Calculated properties

When a single Co adatom on Al(111) with Ga in a quarter of its top layer is calculated with r²SCAN+rVV10 (remark: this method missed its lab check on metal adatoms; functionals disagree on its spin; the added element's arrangement is assumed; one such structure, met by chance), the adsorption energy from the free atom, once it has entered or rearranged the surface is -5.035 eV.

We ran DFT-PBEsol on a single adatom of Nb at a step of type A (square microfacet) on Pd(111) (remark: the same calculation in r2SCAN+rVV10 missed its lab check on metal adatoms; one such structure, met by chance) and found that its adsorption energy from the free atom, once it has entered or rearranged the surface is -9.314 eV.

When a single Ru adatom on one layer of pseudomorphic Cu on Pt(111) is calculated with r²SCAN+rVV10 (remark: this method missed its lab check on metal adatoms; the program warned about an electronic state; functionals disagree on its spin; the added element's arrangement is assumed; one such structure, met by chance), the adsorption energy from the free atom, once it has entered or rearranged the surface is -4.674 eV.